Calculated properties

the reaction CH2NH* → CHNH* + H* on Ru(0001); harmonic transition-state theory on optB88-vdW//rev-vdW-DF2 (remark: the same calculation in rev-vdW-DF2 missed its lab check on barriers); log10 of the rate constant of the forward reaction in s⁻¹ at 200 °C: 11.8; log10 of the rate constant of the forward reaction in s⁻¹ at 300 °C: 12.0; log10 of the rate constant of the forward reaction in s⁻¹ at 400 °C: 12.2; log₁₀(k_−1/s⁻¹), reverse step, per site with θ = 1 for each reacting adsorbate, T = 300 °C: 7.7; log10 of the reaction probability per gas-surface collision at 300 °C: 0.0
elementary step Mo(C$_{6}$H$_{6}$)(CO)* → Mo(C$_{6}$H$_{6}$)* + CO* on Mo(110) at an O precoverage of 8.0 nm⁻², 1.12 nm² of surface per periodic cell; harmonic transition-state theory on RPBE//rev-vdW-DF2 (remark: the layer rearranges into a higher form than its reference, and a lower one may exist; the barrier may be too high, as the path starts above the reactants' lowest state); log10 of the rate constant of the forward reaction in s⁻¹ at 200 °C: 0.3; log10 of the rate constant of the forward reaction in s⁻¹ at 300 °C: 2.4; log10 of the rate constant of the forward reaction in s⁻¹ at 400 °C: 3.9